First-principles data

compound	symmetry	case	theory	heat of formation [eV/atom]
Ni4GaGeAl2	P4/mmm	2 + 2 superlattice	MACE-MPA-0 (machine-learned potential)	-0.44
monoclinic TaZrGe2Si2	C2	1 + 1 superlattice	DFT-PBE	-0.43
trigonal Pt2SrBaAsP	P-3m1	2 + 2 superlattice	DFT-PBE	-1.01
trigonal ZrHfCN	P3m1	-	PET-OMat-S (machine-learned potential)	-1.27
Y2Ag2MgSn	P3m1	1 + 1 superlattice	DFT (r2SCAN)	-0.40
tetragonal PdPtSi	I-4m2	-	WC	-0.67
HfTiSi2	Cmmm	-	DFT-PBEsol	-0.55
trigonal GaScN2	P3m1	-	PET-OMAD-S (machine-learned potential)	-1.13